First-principles data

Formula	Case	Functional	Remark	²⁷Al isotropic hyperfine coupling constant [MHz]	Axial part b of the aluminum-27 hyperfine interaction (A∥ = A_iso + 2b) [MHz]
sinoite (Si2N2O)	(B_Si–Al_Si) defect complex, charge 0, spin 1, about C1 symmetry, nucleus: Al with 1 O at 1.70 Å and 3 N at 1.81 to 1.93 Å, part of the defect, 1.93 Å from the atom with the most spin	r2SCAN on HSE06 geometries	the isotropic part lacks core polarization	-13.2	0.26